{"formula": "amorphous InGaZnO4 of low density (5.24 g/cm³)", "case": "O atom (bonded to 1 In and 3 Zn; 3.55 Å from the defect) at an O vacancy (charge 0; the missing O was bonded to 2 In and 2 Zn; nearest metals In at 2.1 Å, In at 2.1 Å, Zn at 2.5 Å, Zn at 2.6 Å and Ga at 3.7 Å)", "xc": "r²SCAN", "remark": "not checked against measurements; a learned potential made the glass; includes a lasting rearrangement of the glass; with the core hole its sign may differ", "initial-state chemical shift of the O 1s binding energy from its mean in the defect-free film [eV]": 0.38, "O 1s BE shift (initial state only, same atom, defective minus pristine) [eV]": -0.41}